DFT results

Within r2SCAN meta-GGA, Pr2InH2 (I4/mmm, tetragonal) is found to have a r2SCAN work of adhesion to Mg(0001) of 1.14 J m⁻².
iridium oxide (100) [P42/mnm] grown on magnesium aluminate (110) [Fd-3m] was studied in r2SCAN+rVV10 (remark: this method failed a lab check: work of separation), where its work of separation per unit area equals 2.49 J m⁻².
YOI on arsenene was studied in HSE06 with r2SCAN's spin-orbit shift, where its computed band gap Eg of arsenene equals 2.12 eV and its computed band gap Eg of YOI equals 4.44 eV.
a lanthanum oxide (0001) [P-3m1]/strontium telluride (100) [Fm-3m] stack was studied in r2SCAN+rVV10 with HSE06 band edges, where its VBO (La2O3 − SrTe) equals -1.98 eV and its CBO (La2O3 − SrTe) equals 1.09 eV.
the gallium phosphate (01−12)/copper(001) interface was studied in r2SCAN+rVV10, where its interface distance d_int equals 1.54 Å.
Within r2SCAN+rVV10, NaMgAs(101) [P4/nmm] grown on tellurium dioxide (100) [P41212] is found to have a work of separation per unit area of 1.39 J m⁻², a shortest distance across the interface of 1.96 Å and an interfacial dipole of -0.592 eV.
Within r2SCAN with HSE06 band edges, a La5Si3/germanium(100) stack is found to have an n-type Schottky barrier height of 0.417 eV and a p-type Schottky barrier height of 0.235 eV.
the tungsten carbide-type tantalum nitride (10−10)/osmium(0001) interface was studied in r2SCAN+rVV10, where its interface separation energy equals 3.20 J m⁻², its work of adhesion Wad (at most 2γ_metal) equals 3.20 J m⁻², its contact angle equals 97.0 deg and its interface distance d_int equals 1.90 Å.
Within r2SCAN+rVV10 with HSE06 band edges, a cadmium selenide (110) [F-43m]/cesium hydride (100) [Fm-3m] stack is found to have a VBO (CdSe − CsH) of 0.431 eV and a CBO (CdSe − CsH) of -1.40 eV.
R-3 YI3(0001) on Pc Ag2ZnSiS4(010) was studied in r2SCAN+rVV10, where its work of separation per unit area equals 0.211 J m⁻², its shortest distance across the interface equals 3.58 Å and its interfacial dipole equals -0.211 eV.
CdZn4S5 (I-4, tetragonal) was studied in r2SCAN meta-GGA, where its formation energy from the elements equals -0.94 eV atom⁻¹.
thorium mononitride (100) [Fm-3m] grown on lanthanum monosulfide (100) [Fm-3m] was studied in r2SCAN+rVV10, where its work of separation per unit area equals 1.08 J m⁻², its shortest distance across the interface equals 2.89 Å and its work function of ThN minus that of LaS equals 0.261 eV.
Within r2SCAN+rVV10 with HSE06 band edges, a red lead (100) [Pbam]/hafnium germanate (001) [I41/a] stack is found to have a VBO (Pb3O4 − HfGeO4) of 1.74 eV and a CBO (Pb3O4 − HfGeO4) of -2.77 eV.
cobalt aluminide (111) [Pm-3m] grown on Ag2BaGeS4(100) [I-42m] was studied in r2SCAN+rVV10 (remark: this method failed a lab check: work of separation), where its work of separation per unit area equals 2.13 J m⁻².
a barium peroxide (110) [I4/mmm]/alumina(01-12) [R-3c] stack was studied in r2SCAN+rVV10 with HSE06 band edges, where its VBO (BaO2 − Al2O3) equals 1.24 eV and its CBO (BaO2 − Al2O3) equals -3.10 eV.
Within r2SCAN+rVV10 with HSE06 band edges, Ni(111) on NaCl(110) (rock salt structure) is found to have an n-type Schottky barrier height of 2.53 eV.